Calculated properties

| Compound | Symmetry | Method | Result |
|---|---|---|---|
| LiTiPdAl | F-43m | r2SCAN+rVV10 | computed band gap 0.9 eV |
| Cu1 Ru1 Ti2 | #225 | DFT-r2SCAN | formation energy -0.4 eV per atom |